DFT results

| crystal | symmetry | system | method | remark | result |
|---|---|---|---|---|---|
| YCuS2 | P3m1 | (11-20) surface, 5.8 Å film | r²SCAN | - | ionization potential 4.56 eV |
| CdMgSTe | I2₁2₁2₁ | Cl substitutional on S, 1/8 substitution | PBEsol+D3(BJ) | doubtful: it includes the strain energy of another functional's geometry | substitution energy 0.87 eV |
| F₅SrY | C2/c | Br substitutional on F (2-fold site), 1/20 substitution | HSE | - | theoretical widest gap near the Fermi level 7.527 eV; theoretical gap between filled and empty levels 7.527 eV |
| enargite-type Cu₃S₄Sb | - | Cd substitutional on Sb, 1/4 substitution | HSE | - | substitution energy 1.38 eV |
| BaPt2Al2 | P4/nmm | (100) surface, 6.6 Å film | HSE03+SOC | - | theoretical band gap 0.00 eV |
| FePd6Zn5 | C2/m | (100) surface, 6.5 Å film | HSE | - | theoretical band gap 0.00 eV |
| IrNi₃ | P4/mmm | Pt substitutional on Ir, 1/8 substitution | r²SCAN | - | substitution energy -0.26 eV |
| LaScAl2 | Fm-3m | neutral Sc-on-La antisite, 64-atom cell | HSE | - | density of states within about 0.4 eV of the Fermi level 0.361 states/eV per atom |